Simulation summary

Within rev-vdW-DF2, orthorhombic silicon disulfide in Ibam, orthorhombic is found to have a lowest zone-centre optic mode frequency (negative when imaginary) of 85.19 1/cm.